Computed values

1. alpha-cristobalite SiO$_2$ (101) surface carrying 4.9 × 10¹⁴ single silanols/cm², gain peak (mostly the rock of CH3 bonded to C; the higher in wavenumber of 2 such) in the infrared difference spectrum (after less before, reacting groups only, field normal to the surface, 20 cm-1 line width) of the step O-SiMe3* + [AlMe2(OiPr)]2 → O-Al2Me3(OiPr)2* + SiMe4 (earlier: SiMe3(NMe2) binds at O-H and loses NMe2 as HNMe2), 1.6 nm² cell: r2SCAN+rVV10 (remark: such values missed their lab check in r2SCAN+rVV10; the product may have lower forms) harmonic normal-mode frequency 1154 cm^-1
2. Ni atom inserted into amorphous HfSiO$_4$, charge +1, Fermi level at mid-gap, mean over cells' lowest sites: r2SCAN+rVV10 on r2SCAN geometries (remark: not checked against measurements; a learned potential made the glass) solution energy relative to bulk Ni 0.91 eV, solution energy with a gas-phase Ni atom as reference -3.94 eV